With DFT-PBEsol, we obtain for GeO₂ (germanium(IV) oxide) (space group Ama2, orthorhombic) a harmonic mean of the directional hole effective masses of 4.439 m_e and a 50th-percentile optical transition energy of 9.831 eV.
Calculations on CsBaP (space group P4/nmm, tetragonal) with mBEEF (remark: doubtful) yield a harmonic mean of the directional hole effective masses of 1.323 m_e.
Calculations on SnZrO3 (space group Amm2) with LMBJ yield a harmonic mean of the directional hole effective masses of 0.680 m_e.
With TASK, we obtain for RbTiPO5 (space group Pna21) (at 5 GPa) (remark: doubtful) a harmonic mean of the directional hole effective masses of 1.816 m_e.
With r2SCAN+D3(BJ), we obtain for AsOF (space group Cc, monoclinic) ((100) in-plane biaxial strain of +3%, no out-of-plane cell relaxation) a harmonic mean of the directional hole effective masses of 1.778 m_e, an elastic strain energy of 4.023 meV per atom and a direction-averaged in-plane stress σip (positive for tension) of 1.209 GPa.
With DFT-r2SCAN, we obtain for CdSe (space group R3m) a harmonic mean of the directional hole effective masses of 0.242 m_e. In the lab, CdSe (P63mc) shows a hole mass of 0.6 m_e (density-of-states).
Calculations on MgB₂GeO₆ (space group R-3, rhombohedral) with DFT-r2SCAN yield a harmonic mean of the directional hole effective masses of 1.444 m_e.
Calculations on C₂₂H₁₄N₂ (space group P2₁/c, monoclinic) (under 1 GPa pressure) with DFT (LDA) (remark: doubtful) yield a harmonic mean of the directional hole effective masses of 2.220 m_e.
With MGGAC, we obtain for rhombohedral lanthanum aluminium oxide (shear strain of +1.2% between the [1-100] and [11-20] directions) (remark: doubtful) a harmonic mean of the directional hole effective masses of 1.544 m_e.
Calculations on Ba₂PbZr₃O₉ (space group C2, monoclinic) with DFT-r2SCAN (remark: doubtful) yield a harmonic mean of the directional hole effective masses of 1.460 m_e.
With r2SCAN+D3(BJ), we obtain for InGeS3 (space group C2/m) (at 1.5 GPa) (remark: doubtful) a harmonic mean of the directional hole effective masses of 0.773 m_e.
With r2SCAN+D4, we obtain for Sb₂OS₂ (antimony oxysulfide) (space group C2/m, monoclinic) a harmonic mean of the directional hole effective masses of 1.441 m_e.
With DFT-r2SCAN, we obtain for LiNbO3-type zinc tin trioxide (space group R3c, rhombohedral) ((11-20) plane strained biaxially by +1.5%) a harmonic mean of the directional hole effective masses of 2.152 m_e, an elastic strain energy of 4.494 meV per atom and a direction-averaged in-plane stress σip (positive for tension) of 4.398 GPa.
Calculations on CuInSi2O6 (space group R3) (-0.5% biaxial strain in the (0001) plane) with DFT-r2SCAN (remark: doubtful) yield a harmonic mean of the directional hole effective masses of 4.778 m_e.
Calculations on C₂₀H₈O₂ (space group P2₁/c, monoclinic) with r2SCAN+D3(BJ)-ATM (remark: doubtful) yield a harmonic mean of the directional hole effective masses of 2.786 m_e.
With TASK, we obtain for C₂₈H₂₆Sn₂ (space group P-1, triclinic) (remark: doubtful) a harmonic mean of the directional hole effective masses of 5.707 m_e.